At the scalar-relativistic ωB97M-V level, the isolated neutral Tc–Hf diatomic system (CM-frame energies, classical scattering off the repulsive wall of the lowest electronic state found) (remark: not checked against measurements) shows a momentum-transfer cross section at 100 eV of 4.59 Å², a momentum-transfer cross section at 300 eV of 3.14 Å², a momentum-transfer cross section at 1000 eV of 1.88 Å² and a momentum-transfer cross section at 3000 eV of 1.06 Å².
According to ωB97M-V/SMD//B3LYP-D4, the second transition state in the aqueous cleavage of the Ti-O bond of Ti(OH)3-OTi(OH)3 (a cluster model of TiO2) by HF2⁻ with NH4⁺ (3 further explicit waters, etchant at 1 mol/L, its parts already together, a path on which the metal first binds the new group; at this point: Ti-F forms) has a Wiberg index of the scissile Ti–O bond to the leaving group of 0.90, an IAO atomic charge at the Ti centre of 1.53 e, a q_IAO(leaving O) of -0.71 e and a WBI of the forming Ti–F bond of 0.07.
According to rev-vdW-DF2 on r²SCAN+rVV10 geometries, one W atom on defect-free freestanding single-layer 1T-PtSe₂ (remark: not checked against measurements) has a through-sheet diffusion barrier from where the atom lands of 0.68 eV and a through-plane migration barrier across the sheet from the deepest site of 0.92 eV.
At the ωB97M-V//ωB97X-D3(BJ) level, the gas-phase dissociation AsCl3 → AsCl2 + Cl (remark: not checked against measurements) shows a dissociation energy at 0 K of 3.15 eV.